GGA-PBE run on DyFePt4 [P-6m2, #187] finished: density of states within about 0.2 eV of the Fermi level = 3.168 states/eV per atom, spin polarisation near the Fermi level = -76.88 %, largest spin moment on one atom = 4.664 μB
DFT-LDA run on ScZrVMn [Pmmm, #47], +6.75% shear deformation between [100] and [010] (remark: not the ground state) finished: density of states within about 0.2 eV of the Fermi level = 1.762 states/eV per atom, mean Fermi velocity = 2.324 10⁵ m/s, spin polarisation near the Fermi level = -17.49 %, largest spin moment on one atom = 1.366 μB
r2SCAN+rVV10 run on WTiGe2 [Pmm2, #25], -2.25% [001] uniaxial strain finished: density of states within about 0.2 eV of the Fermi level = 0.395 states/eV per atom, mean Fermi velocity = 6.321 10⁵ m/s
GGA-PBE run on NiAs-type AlP [P63/mmc] finished: density of states within about 0.2 eV of the Fermi level = 0.166 states/eV per atom, mean Fermi velocity = 5.766 10⁵ m/s
GGA-PBE run on B2 IrAl (remark: doubtful) finished: density of states within about 0.2 eV of the Fermi level = 0.240 states/eV per atom, mean Fermi velocity = 3.819 10⁵ m/s
RPBE run on NbN [Fm-3m, #225] finished: density of states within about 0.2 eV of the Fermi level = 0.476 states/eV per atom, mean Fermi velocity = 8.558 10⁵ m/s
GGA-PBE run on TiNbN2 [P4/mmm] finished: density of states within about 0.2 eV of the Fermi level = 0.458 states/eV per atom, mean Fermi velocity = 7.935 10⁵ m/s
WC run on Ti2SiGe [P2/m, #10], biaxially strained by +3% in the (001) plane, cell otherwise fixed finished: density of states within about 0.2 eV of the Fermi level = 0.583 states/eV per atom
r2SCAN+SOC run on TaVN2 [P-6m2, #187] finished: density of states within about 0.2 eV of the Fermi level = 0.057 states/eV per atom
PW91 run on rock-salt ZrAs, biaxially strained by +1.5% in the (001) plane, cell otherwise fixed finished: density of states within about 0.2 eV of the Fermi level = 0.544 states/eV per atom, mean Fermi velocity = 6.864 10⁵ m/s
DFT-LDA run on WReS2Te2 [P-6m2, #187], P = 1 GPa finished: density of states within about 0.2 eV of the Fermi level = 0.343 states/eV per atom
GGA-PBEsol run on YVCoAu [Amm2, #38], P = 5 GPa finished: density of states within about 0.2 eV of the Fermi level = 0.692 states/eV per atom, mean Fermi velocity = 2.269 10⁵ m/s
DFT-LDA run on Ni2In3 [P-3m1, #164] finished: density of states within about 0.2 eV of the Fermi level = 0.349 states/eV per atom
DFT-LDA run on PNbO4 [Cmmm, #65] (remark: doubtful) finished: density of states within about 0.2 eV of the Fermi level = 0.098 states/eV per atom
PBE+D3(BJ) run on CuO [P63mc, #186] finished: density of states within about 0.2 eV of the Fermi level = 1.166 states/eV per atom, mean Fermi velocity = 2.207 10⁵ m/s
GGA-PBE run on Ta3V3N4 [P4mm] finished: density of states within about 0.2 eV of the Fermi level = 0.479 states/eV per atom
r²SCAN run on Tc2Al [I4/mmm, #139] finished: density of states within about 0.2 eV of the Fermi level = 0.531 states/eV per atom, mean Fermi velocity = 4.412 10⁵ m/s
r²SCAN run on hcp Pd, biaxially strained by +2% in the (10-10) plane, cell otherwise fixed finished: density of states within about 0.2 eV of the Fermi level = 2.240 states/eV per atom, energy relative to the unstrained cell = 13.23 meV/atom, mean in-plane stress, positive in tension = 6.736 GPa
WC run on TaRh3 [Pm-3m], on the lattice of TaCo3 finished: density of states within about 0.2 eV of the Fermi level = 0.399 states/eV per atom, mean Fermi velocity = 6.790 10⁵ m/s
GGA-PBE run on TaNbN2 [P-6m2, #187], +4.5% [11-20] uniaxial strain finished: density of states within about 0.2 eV of the Fermi level = 0.072 states/eV per atom
DFT-LDA run on PdAu2Ag2Sb [P-4m2, #115], +4.5% shear deformation between [110] and [001] finished: density of states within about 0.2 eV of the Fermi level = 0.418 states/eV per atom, energy relative to the unstrained cell = 2.947 meV/atom, shear stress = 1.131 GPa
GGA-PBE run on MnMoN2 [P-6m2, #187] (remark: not the ground state) finished: density of states within about 0.2 eV of the Fermi level = 0.514 states/eV per atom, mean Fermi velocity = 1.726 10⁵ m/s, spin polarisation near the Fermi level = 53.21 %, largest spin moment on one atom = 2.624 μB
GGA-PBE run on Hf3TiN4 [C2/m, #12], (010) biaxial strain, ε = +1.5% finished: density of states within about 0.2 eV of the Fermi level = 0.382 states/eV per atom, energy relative to the unstrained cell = 7.747 meV/atom, mean in-plane stress, positive in tension = 7.171 GPa
GGA-PBE run on WAg3 [I4/mmm, #139], lattice fixed to that of WPt3 finished: density of states within about 0.2 eV of the Fermi level = 1.045 states/eV per atom, mean Fermi velocity = 2.453 10⁵ m/s
GGA-PBEsol run on PbGeO3 [Pm-3m] (remark: doubtful) finished: density of states within about 0.2 eV of the Fermi level = 0.024 states/eV per atom
GGA-PBEsol run on Li2CdPd [Fm-3m, #225], lattice fixed to that of Li2CdPb finished: density of states within about 0.2 eV of the Fermi level = 0.330 states/eV per atom, mean Fermi velocity = 8.390 10⁵ m/s
rVV10 run on SrGa2Al2 [C2/m, #12] finished: density of states within about 0.2 eV of the Fermi level = 0.245 states/eV per atom
GGA-PBEsol run on NiFe [P-6m2, #187] finished: density of states within about 0.2 eV of the Fermi level = 0.931 states/eV per atom, mean Fermi velocity = 3.275 10⁵ m/s, spin polarisation near the Fermi level = -43.57 %, largest spin moment on one atom = 2.375 μB; vs experimental value: Fe0.5Ni0.5 (alloy, Fm-3m): ordered moment = 2.54 μB (single crystal, for Fe, 300 K, disordered, neutron scattering)
GGA-PBEsol run on HfRuWN3 [I4mm, #107] finished: density of states within about 0.2 eV of the Fermi level = 0.517 states/eV per atom
PBE+D4 run on Cs2RbAgF6 [Fm-3m, #225] finished: density of states within about 0.2 eV of the Fermi level = 1.007 states/eV per atom
GGA-PBE run on MAX-phase Ti2GaC, +1.8% shear deformation between [0001] and [11-20] finished: density of states within about 0.2 eV of the Fermi level = 0.345 states/eV per atom, energy relative to the unstrained cell = 1.457 meV/atom, shear stress = 1.870 GPa
r²SCAN run on α-Ti [P63/mmc, #194], +0.5% [1-100] uniaxial strain finished: density of states within about 0.2 eV of the Fermi level = 0.906 states/eV per atom, energy relative to the unstrained cell = 0.187 meV/atom, uniaxial stress, positive in tension = 0.729 GPa